DFT results

hexagonal manganese boride (MnB3) in No. 187; r2SCAN; ΔHf: -0.17 eV/atom